{"compound": "H* + TaF2* → HF* + TaF* on Al-terminated Al3Ta(110)", "method": "rev-vdW-DF2", "remark": "the saddle is only one stage's, and another may be higher; DFT didn't follow the whole path", "stretched Ta-F bond length in the TS geometry (bond breaking) [Å]": 2.17, "length of the forming F-H bond in the transition state [Å]": 1.19, "modulus of the imaginary harmonic frequency of the transition structure on a rigid slab [cm-1]": 1049, "Bader charge on the adsorbate in the transition state (net) [e]": -0.77, "zero-point vibrational energy correction to the forward reaction barrier [eV]": -0.09}
{"compound": "glassy Hf2Si2O5N2", "system": "reaction Hf-O + H2O → Hf-OH + H-O of one molecule with one Hf-O bond, unreacted molecule adjacent to a 2.21 Å bond picked for a low-energy TS, target Hf 6-fold coordinated by O, leaving O 3-fold by Hf at 99° and 137° to the bond", "method": "r2SCAN+rVV10", "remark": "a learned potential made the glass; other bonds change too", "Hf···O separation of the attacked centre and the leaving atom [Å]": 2.18, "Hf–O distance (attacked atom to the molecule's O) [Å]": 2.46, "separation of the migrating hydrogen from the molecule-derived oxygen [Å]": 1.03, "O(leaving)–H(transferred) distance [Å]": 2.64}
{"compound": "the gas-phase reaction RuCpEt(CO)2 + SiH4 → RuCpH(CO)2 + SiH3Et", "method": "transition-state theory on CCSD(T)//ωB97M-V", "remark": "not checked against measurements; oxidative addition wasn't searched", "log10(k′/s⁻¹), with k′ the pseudo-first-order rate constant at 100 Pa co-reactant and 200 °C": -32.4, "log10(k′/s⁻¹), with k′ the pseudo-first-order rate constant at 100 Pa co-reactant and 300 °C": -26.3, "log10(k′/s⁻¹), with k′ the pseudo-first-order rate constant at 100 Pa co-reactant and 400 °C": -22.0}
{"compound": "Si(111):H with one H per top Si", "system": "etch step (*Si)GeI3 + HCl(g) → *SiH + GeI3Cl(g) (HCl breaking the last Ge-Si back bond), cell area 1.15 nm²", "method": "rev-vdW-DF2//r2SCAN+rVV10", "remark": "not checked against measurements", "E_ads of the reactant prior to reaction (more negative = stronger binding) [eV]": -0.24, "energy change of reaction, separated reactants to products after desorption [eV]": 0.18, "reaction energy from the separated reactants to the adsorbed products, before desorption [eV]": -0.09, "reaction energy of the product desorption step [eV]": 0.27}
{"compound": "amorphous MoO3 slab with a surface OH density of 4.1 per nm², modeling the native oxide on molybdenum", "system": "(dimethylamino)trimethylsilane adsorbed, surface cell area 1.46 nm², p = 10 Pa", "method": "transition-state theory on optB88-vdW//r2SCAN+rVV10", "remark": "not checked against measurements; a lower, reacted state exists; an electron probably moves on adsorption; one patch of a glass that a learned potential made; the adsorbed molecule is an ion", "log₁₀ of the equilibrium fractional surface coverage of the undissociated molecule at 250 °C, reactions excluded": -3.8}
{"compound": "the gas-phase dissociative ionization e⁻ + LaH(NHMe)2 → La(NHMe)2⁺ (rearranged) + H + 2 e⁻", "method": "r2SCAN-D4//ωB97X-D3(BJ)", "remark": "not checked against measurements", "thermodynamic energy threshold E_thr at 0 K [eV]": 7.44}
{"compound": "α-cristobalite SiO2(101) slab terminated by 2.4 Me3SiO and 2.4 OH groups per nm² of surface", "system": "C atom (in C5H10O2; bonded to 2 O and C, and to C of the surface) of reacted tBuCOOH (turned into C6H13O2 (with CH3 from the slab, on Si)), adsorbate coverage of 0.61 per nm²", "method": "PBEsol ΔSCF on r2SCAN+rVV10 geometries", "remark": "not checked against measurements; one of several forms of this termination; other products may be lower", "core-level C 1s binding-energy shift (relative to C bonded to 2 O and C in gaseous tBuCOOH) [eV]": -1.54}
{"compound": "reaction HfF(OH)3(g) + e⁻ → HfF(OH)2(g) + OH⁻(g)", "method": "r2SCAN-D4//ωB97X-D3(BJ)", "remark": "not checked against measurements", "thermodynamic energy threshold E_thr at 0 K [eV]": 3.94}
{"compound": "tetragonal CuAl2", "space_group": "I4/mcm", "system": "point defect Al_i", "method": "RPBE", "remark": "not checked against measurements; its lowest form is Al on Cu's site plus Cu interstitial", "effective formation energy at 300 °C and exact stoichiometry [eV]": 1.29, "complex binding energy (Al on Cu's site and Cu interstitial, > 0 is attractive) [eV]": 0.30}
{"compound": "cubic Lu4Rh7Ge6", "space_group": "Im-3m", "system": "r2SCAN-relaxed structure", "method": "r2SCAN + SOC", "ballistic conductance per unit area across the (001) plane [×10¹⁵ S/m²]": 0.308, "ballistic conductance per unit area across the (110) plane [×10¹⁵ S/m²]": 0.324, "ballistic conductance per unit area across the (111) plane [×10¹⁵ S/m²]": 0.327}
{"compound": "amorphous In-Ga-Zn-O (In:Ga:Zn = 1:1:2)", "system": "O atom (bonded to 1 In, 1 Ga and 1 Zn; 1.85 Å from the defect) at interstitial H (charge -1; as a hydroxyl; nearest metals Ga at 2.4 Å, In at 2.7 Å, In at 2.8 Å, Zn at 3.0 Å and In at 3.0 Å)", "method": "r2SCAN meta-GGA", "remark": "such values missed their lab check; a learned potential made the glass; it may ionize in a larger cell; metals trap two of the electrons, and in HSE06 such forms are almost never as stable as charge +1; includes a lasting rearrangement of the glass", "C_Q(¹⁷O) [MHz]": 3.71, "quadrupolar asymmetry": 0.67}
{"compound": "B2 NiAl", "space_group": "Pm-3m", "system": "Pt on Ni's site", "method": "RPBE", "remark": "not checked against measurements", "relaxation volume [Å^3]": 5.7, "rate of change of formation energy with (001) in-plane biaxial tensile strain [meV/%]": -37, "dE_f/dε (uniaxial stress ∥ [100], tensile ε > 0) [meV/%]": -11}